First-principles data

At the DFT-PBEsol level, the (100) face of lithium manganese arsenide (LiMnAs) (space group P4/nmm) (d_slab = 9.6 Å) (remark: not the ground state) shows a net magnetization of 0.73 Bohr magnetons per atom.
At the DFT (LDA) level, the (001) face of Co-Cu compound Co2Cu3 (space group Immm) (d_slab = 6.3 Å) shows a net magnetization of 0.74 Bohr magnetons per atom.